Crystal & Theory & Remark & ΔH$_{r}$(T = 298 K) [kJ mol⁻¹] \\
\hline
ligand redistribution PtCl2(CO)2(g) + Al(CH3)3(g) → Pt(CH3)Cl(CO)2(g) + Al(CH3)2Cl(g) & PBE0-D3(BJ)//ωB97X-D3(BJ) & not checked against measurements & -106.4 \\